Compound; Space group; Method; Inversion energy by r2SCAN (negative if inverted) [eV]
AgCuHgSiSe4; I-4; r2SCAN with spin-orbit coupling; 0.19
Al2SiTe; P-4m2; r2SCAN with spin-orbit coupling; 1.44
Sb2AsS2; #12; r2SCAN with spin-orbit coupling; 0.76
AgHg2AlTe4; #121; r2SCAN with spin-orbit coupling; 0.35